Simulation summary

In₄GaAs₄Sb in I-4m2, (100) surface, t_film = 6.5 Å by r2SCAN -> E_vac − E_VBM 4.78 eV
Ta2S3 in P21/m, (110) surface, 11.4 Å film by HSE06 (remark: doubtful: this k-mesh is coarse for a metal) -> E_vac − E_VBM 3.38 eV
lithium oxide, (311)-oriented film, film thickness ~14 Å by PBEsol -> E_vac − E_VBM 4.22 eV
Sr2SnO4 in Cmce, (110) surface, 5.2 Å film by HSE06 -> E_vac − E_VBM 5.33 eV
TeSe₂ in R-3m, 2D form, 5 layers thick by HSE06+D3 -> E_vac − E_VBM 5.80 eV
MgAuBiTe3 in P21/m, (100) surface, 8.4 Å film by TM -> E_vac − E_VBM 3.91 eV
MgB₂C₂ in Pnnm, (001) surface, t_film = 9.7 Å by HSE06 -> E_vac − E_VBM 5.45 eV
BaSO4 in Pnma, (001) surface, 7.1 Å film by r²SCAN+D3(BJ) -> E_vac − E_VBM 7.02 eV
RbMgSb in P4/nmm, (100) surface, t_film = 21.8 Å by PBEsol -> E_vac − E_VBM 3.48 eV
LaCN₂F in P2₁/m, (110) surface, t_film = 12.6 Å by HISS -> E_vac − E_VBM 6.42 eV
ordered Hg₀.₅Zn₀.₅S in Cm, (010) surface, t_film = 9.8 Å by r2SCAN -> E_vac − E_VBM 6.02 eV
InGa₂AlO₆ in C2/c, (010) surface, t_film = 9.0 Å by r2SCAN -> E_vac − E_VBM 6.89 eV
Li₂YO₆I in R-3, (11-20) surface, t_film = 10.3 Å by HSE06 -> E_vac − E_VBM 7.61 eV
CsTiO₆I in P312, (11-20) surface, t_film = 5.2 Å by PBEsol -> E_vac − E_VBM 6.82 eV
ZnAlAsS in R3m, (11-20) surface, t_film = 9.8 Å by r²SCAN+rVV10 -> E_vac − E_VBM 5.83 eV
RbZnI₃ in C2/m, (001) surface, t_film = 11.7 Å by HSEsol -> E_vac − E_VBM 6.65 eV
Cd₂ZnSSe₂ in P3m1, (11-20) surface, t_film = 4.1 Å by PBEsol -> E_vac − E_VBM 5.85 eV
Hf2S3Se in P21/m, sheet, 2 layers by LDA -> E_vac − E_VBM 6.16 eV
MgZn₂F₆ in P-31m, (10-10) surface, t_film = 8.8 Å by vdW-DF3-opt2 -> E_vac − E_VBM 8.18 eV
In₂ZrI₆ in R-3, 2D form, 1L nanosheet by HISS -> E_vac − E_VBM 6.13 eV
HgZn2S2Se in P3m1, (11-20) surface, 9.9 Å film by HSE06 -> E_vac − E_VBM 6.33 eV
silver aluminum sulfide in Pna2₁, (100) surface, t_film = 13.2 Å by HSE06 -> E_vac − E_VBM 6.64 eV
ordered Rb₀.₂K₀.₈F in C2/m, (010) surface, t_film = 7.6 Å by r²SCAN+D4 -> E_vac − E_VBM 5.85 eV
K₂Na₂HgAs₂ in R-3m, (11-20) surface, t_film = 13.3 Å by r2SCAN -> E_vac − E_VBM 3.25 eV